Calculated properties

F⁺ fragment ion production via e⁻ + WOF → WO + F⁺ + 2e⁻ in the gas phase was studied in ωB97M-V//ωB97X-D3(BJ) (remark: not checked against measurements; a ground state's spin is unsure), where its reaction threshold energy from thermochemistry at 0 K equals 23.20 eV.

the gas-phase dissociative electron attachment e⁻ + GeMe3(SiH3) → GeMe2(SiH3)⁻ + CH3 was studied in r2SCAN-D4//ωB97X-D3(BJ) (remark: not checked against measurements), where its reaction threshold energy from thermochemistry at 0 K equals 1.46 eV.